Computed values

the gas-phase dissociative ionization e⁻ + Ta(NH2)3 → Ta(NH2)2 + NH2⁺ + 2 e⁻ by PBE0-D3(BJ)//ωB97X-D3(BJ) (remark: not checked against measurements) -> Eth (thermochemical, 0 K) 15.31 eV
low-density a-InGaZnO4 (ρ = 4.75 g/cm³), O atom (neighbours Zn at 1.89 Å (which has 3 O), Zn at 1.96 Å (4 O), In at 2.08 Å (3 O); 4.04 Å from the defect) at an O vacancy (charge +1; the missing O was bonded to 2 In and 1 Zn; nearest metals In at 2.1 Å, Zn at 2.5 Å, In at 2.5 Å, Ga at 3.1 Å and Ga at 3.6 Å) by LAK on r2SCAN geometries (remark: not checked against measurements; a learned potential made the glass; this form is never the stable one in HSE06) -> ¹⁷O isotropic hyperfine coupling constant -56.3 MHz, ¹⁷O hyperfine principal value (smallest in magnitude) -45.2 MHz, intermediate-magnitude principal component of the oxygen-17 hyperfine interaction -45.6 MHz, ¹⁷O hyperfine principal value (largest in magnitude) -78.2 MHz
gaseous CClBrI2, name: bromochlorodiiodomethane by binary-encounter-Bethe (BEB) theory on Hartree-Fock orbitals with an ωB97M-V threshold (remark: not checked against measurements) -> 10 eV total electron ionisation (EI) cross-section 0.147 Å², 12 eV total electron ionisation (EI) cross-section 1.38 Å², 15 eV total electron ionisation (EI) cross-section 4.42 Å², 20 eV total electron ionisation (EI) cross-section 9.03 Å², 30 eV total electron ionisation (EI) cross-section 14.6 Å², 50 eV total electron ionisation (EI) cross-section 18.2 Å²
a free-standing (-201) film of 4 cation layers cut from θ (C2/m) Al2O3, indexed on a 11.8 × 2.9 × 5.6 Å cell, bare by one-shot HSE06 on r2SCAN+rVV10 orbitals and geometries (remark: not checked against measurements) -> energy of the crystal that it was cut from relative to the bulk α (corundum, R-3c) phase 45.1 meV per cation